Calculations on Sr$_{3}$YTe$_{4}$ in Cmmm, no. 65 with r2SCAN+rVV10 yield a mean Bader atomic volume of strontium of 20.2 Å³, a mean Bader atomic volume of yttrium of 18.1 Å³ and a mean Bader atomic volume of tellurium of 49.1 Å³.
With r2SCAN, we obtain for Sr$_{2}$Au$_{3}$Sn$_{4}$Ge in P-4m2, no. 115 a density of 8.59 g/cc.
Calculations on Ba$_{2}$TiS$_{4}$ in P2$_{1}$/m, no. 11 with r2SCAN+rVV10 yield a hole eff. mass (b direction) of 0.67 m₀, a valence-band hole effective mass at an angle of 7° to a of 3.3 m₀ and a hole effective mass at 7° from the c* axis of 12 m₀.
With r2SCAN, we obtain for BaHgSn in P63/mmc a small-sphere absorption in water over the 400–700 nm range of 17 μm²/μm³ and a small-sphere absorption in water over the 700–1350 nm range of 4.8 μm²/μm³.
With r2SCAN, we obtain for Mg$_{6}$AgZn$_{2}$ in P-3m1, no. 164 a bare plasma frequency ω$_{pl}$ of 6.62 eV, a Fermi velocity v$_{F}$ (rms) of 10.4 ×10⁵ m/s, an electrical resistivity times electron MFP of 12.3 ×10⁻¹⁶ Ω m², a smallest intraband plasma frequency of 6.11 eV, a maximum Drude plasma frequency of 6.86 eV and a figure of merit ρλ along the optimal transport axis of 11.5 ×10⁻¹⁶ Ω m².
With r2SCAN, we obtain for Ni$_{9}$InSn$_{2}$ in P4/mmm, no. 123 a magnetic moment of 0.11 Bohr magnetons per atom.
Calculations on Sr$_{2}$AgAu in Amm2, no. 38 with r2SCAN yield a calculated energy gap including spin-orbit interaction of 0.00 eV.
Calculations on HfZrCr4 in F222 with r2SCAN yield a Fermi-level DOS projected onto Hf 5d orbitals (per eV per Hf atom) of 0.48, a Fermi-level DOS projected onto Zr 4d orbitals (per eV per Zr atom) of 0.45 and a Fermi-level DOS projected onto Cr 3d orbitals (per eV per Cr atom) of 0.38.
With r2SCAN, we obtain for Ir3B2 in Fdd2 a K$_{0}$ of 295 GPa.
Calculations on Ti$_{6}$Nb$_{2}$Bi in P2$_{1}$/m, no. 11 with r2SCAN yield a Fermi-level density of states g(E$_{F}$) in the presence of SOC of 0.89 per eV per atom.
With r2SCAN+U, we obtain for triclinic RhTiF₆ in P1̄ a bulk/shear modulus ratio of 1.15, a longitudinal wave velocity of 3.59 km s⁻¹, a v$_{t}$ of 2.28 km s⁻¹, an average sound speed v$_{avg}$ of 2.51 km s⁻¹, a Debye temperature T$_{D}$ of 316 K and a theoretical minimum κ$_{L}$ of 0.81 W/m·K.
Calculations on Y$_{2}$Pt$_{9}$Zn in P4/mmm, no. 123 with r2SCAN yield an ε$_{2}$ at 3 eV excluding the intraband (Drude) term of 16 and an ε$_{2}$ at 5 eV excluding the intraband (Drude) term of 9.4.